DFT results

| Formula | Space group | Method | Lowest ω_opt(Γ) (< 0 if imaginary) [cm⁻¹] |
|---|---|---|---|
| cubic Co2CuAl | Fm-3m | MACE-MPA-0 (machine-learned potential) | 179.3 |
| monoclinic Cd3AsClI2 | Pm | HSE06 | 24.50 |
| tetragonal InPO4 | I-4 | SG4 | 98.90 |
| tetragonal InAu2Al | P4/mmm | HSE06 | 28.65 |